1. SrB6 (space group Pm-3m): r²SCAN interband onset 2.28 eV, sunlight absorbed by an opaque piece 72 %, daylight through a 10 nm film 66 %, mean interband ε2 from 800 to 2500 nm 0.01
2. Ag2CrF8 (space group P-1): r²SCAN electron density of states mass 2.1 m_e, effective density of conduction states at 300 K 7.8e+19 per cm³, distance to the next conduction band of its spin 0.06 eV, hole mass 4.8 m_e, hole density of states mass 12 m_e, effective density of valence states at 300 K 9.8e+20 per cm³
3. La2TiPdAs2O2 (space group P-4m2): r2SCAN shifted to the HSE06 gap refractive index at 589 nm (across c) 3.09, refractive index at 589 nm (along c) 2.90
4. antiperovskite Sc3AlC (space group Pm-3m): r²SCAN field gradient Vzz (Sc) -10.4 ×10²¹ V/m², field gradient's asymmetry (Sc) 0.00, quadrupole coupling size (Sc) 55.1 MHz, highest NQR line (Sc) 11.8 MHz, field gradient Vzz (Al) 0.00 ×10²¹ V/m², field gradient Vzz (C) 0.00 ×10²¹ V/m²
5. Fr2ZnPb (space group Cmcm): r²SCAN mean Bader charge (Fr) 0.64 e, mean Bader charge (Zn) -0.22 e, mean Bader charge (Pb) -1.05 e
6. Ni2TaIn (space group Fm-3m): r²SCAN nearest neighbours (Ni–In) 2.65 Å, nearest neighbours (Ni–Ta) 2.65 Å
7. Sr2UNpS6 (space group P2_1/c): HSE06 computed least direct gap 2.02 eV
8. AlIr2O6 (space group P321): r²SCAN volume 9.9 Å³ per atom
9. ErSbO4 (space group P2_1/c): r²SCAN (remark: 4f levels left out) energy above hull 0.0 meV/atom, density 7.99 g/cm³, formation energy with spin-orbit coupling -2.652 eV/atom
10. Ag3In(PO4)2 (space group C2/m): r2SCAN + spin-orbit coupling valence spin splitting 0.00 meV, valence spin splitting coefficient α 0.00 eV Å, conduction spin splitting 0.00 meV, conduction spin splitting coefficient α 0.00 eV Å
11. Pa2S5 (space group C2/c): HSE06 computed band gap 1.05 eV
12. Lu2CoAl3 (space group P6_3/mmc): r²SCAN bulk modulus 97 GPa
13. La3Te2S (space group P-3m1): r2SCAN+rVV10 elastic constant (C11) 107 GPa, elastic constant (C12) 36.0 GPa, elastic constant (C13) 58.3 GPa, elastic constant (C33) 88.3 GPa, elastic constant (C44) 55.5 GPa, elastic constant (C14) 28.0 GPa
14. C26H20MnN10O4S2 (space group P-1): r2SCAN+rVV10 nearest neighbours (O–H) 0.98 Å, nearest neighbours (C–H) 1.08 Å, nearest neighbours (C–N) 1.18 Å, nearest neighbours (C–O) 1.35 Å, nearest neighbours (C–C) 1.38 Å, nearest neighbours (C–S) 1.61 Å
15. YAgGa2 (space group Cmcm): r²SCAN quadrupole coupling size (Ga) 10.5 MHz, highest NQR line (Ga) 5.25 MHz
16. BaCu2Ga3 (space group Cmcm): r²SCAN interband ε2 (0.5 eV) 35, interband ε2 (0.75 eV) 20, interband ε2 (1 eV) 25, interband ε2 (1.25 eV) 42, interband ε2 (1.5 eV) 38, interband ε2 (2 eV) 26